Computed values

r2SCAN+SOC predicts that the (010) face of KZrSe2F (space group P21/m) (7.7 Å thick film) has an electron affinity of 3.3 eV.

DFT (PBEsol) gives the (110) face of GdPdBi (space group F-43m) (4.7 Å thick film) an electron affinity of 3.4 eV.

DFT (r2SCAN) predicts that the (010) face of ordered InP0.5As0.5 (space group Pmc21) (21.9 Å thick film) has an electron affinity of 4.3 eV.

DFT (r2SCAN) predicts that a thin (010)-oriented layer of BeZnTe2 (thickness ≈ 8 Å, indexed as {11-20} in the underlying hexagonal cell) has an electron affinity of 3.0 eV.

HISS predicts that the (001) face of YMoO3 (space group Pnma) (10.4 Å thick film) (remark: not the ground state) has an electron affinity of 1.9 eV.

DFT (r2SCAN) predicts that the (100) surface of BaMgAsF (space group P4/nmm) (13.1 Å film) has an electron affinity of 2.1 eV.

DFT (r2SCAN) predicts that a thin (11-20)-oriented layer of RbNaTlBi (thickness ≈ 11 Å, indices referred to the ordered cell, K substituted for the outermost Na) has an electron affinity of 1.7 eV.

DFT (PBEsol) predicts that the (100) face of ordered MgS0.5Se0.5 (space group Pmmn) (3.8 Å thick film) has an electron affinity of 3.5 eV.

DFT (PBEsol) predicts that a thin (100)-oriented layer of EuZnSbF (≈8-Å-thick layer) has an electron affinity of 2.8 eV.

N12 gives the (11-20) face of AuCuF6 (space group R-3) (10.6 Å thick film) an electron affinity of 8.7 eV.

vdW-DF-C09 predicts that a nanosheet of rhombohedral CrCl3 (space group R-3) (2 monolayers) has an electron affinity of 4.7 eV.

HISS gives the (11-20) surface of Cd2Hg3S2Te3 (space group R3m) (6.6 Å film) an electron affinity of 3.9 eV.

HSEsol+SOC predicts that the (001) face of LaAsP (space group P21/c) (10.1 Å thick film) has an electron affinity of 3.1 eV.

DFT (PBEsol) gives the (11-20) face of Ca2SnTe3 (space group P-3m1) (11.1 Å thick film) an electron affinity of 3.3 eV.

hybrid DFT (HSE06) gives a sheet of CaMnCl4 an electron affinity of 2.8 eV.

DFT (PBEsol) predicts that the (101) surface of MgIn2Se4 (space group I-42m) (10.3 Å film) has an electron affinity of 4.7 eV.